compound & space group & case & method & calculated band gap [eV] & experiment \\
\hline
TiNbMo2 & Fm-3m & - & PBEsol & 0.0 & - \\
ordered In0.5Ga0.25Al0.25N & P2_1 & - & HSE06 & 1.9 & - \\
ordered In0.5GaAl0.5O3 & R3 & -1% uniaxial strain along [11-20] & PBEsol & 2.6 & - \\
ordered Cd0.5Hg0.5Se & Pmn2_1 & - & PBE+D3(BJ) & 0.0 & - \\
LaLuSc2O6 & P-3m1 & +1% biaxial strain in the (0001) plane, other dimensions held & PBE & 3.1 & - \\
AlWMo & Imm2 & at 16 GPa & PBE+rVV10L & 0.0 & - \\
zinc monoxide & P6_3/mmc & - & HSE06@PBE & 2.4 & ZnO (P63mc): band gap 3.4 eV (298 K) \\
TiMo2ReS8 & P-6m2 & +4.5% shear strain between [11-20] and [1-100] & optB88-vdW & 0.0 & - \\
VTaSe4 & Cmmm & -1.5% uniaxial strain along [001] & PBE & 0.0 & - \\
HfNbO4 & P-4m2 & +1.2% uniaxial strain along [001] & PBEsol & 0.0 & - \\
Mg3SeTe2 & Imm2 & -1.5% uniaxial strain along [100] & GLLB-SC & 4.0 & - \\
Co3GeSnS2 & R-3m & -1.5% biaxial strain in the (0001) plane & HSEsol & 0.0 & - \\